DFT results

PBEsol gives Rh5Pt2(001) surface (#139) (13.4 Å thick film) a density of states within about 0.2 eV of the Fermi energy of 1.339 states/eV per atom. r²SCAN predicts that a thin (001)-oriented layer of Mg2ZnO3 (film thickness ~13 Å, {100}-oriented with respect to the parent cubic axes, Cu in place of the outermost Zn) has a density of states within about 0.2 eV of the Fermi energy of 0.359 states/eV per atom.